First-principles data

Calculations on ordered Cs₀.₅Rb₀.₅GaCl₄ (R3̄) with r²SCAN+rVV10 yield a nearest neighbours (Ga–Cl) of 2.18 Å, a nearest neighbours (Rb–Cl) of 3.31 Å and a nearest neighbours (Cs–Cl) of 3.53 Å.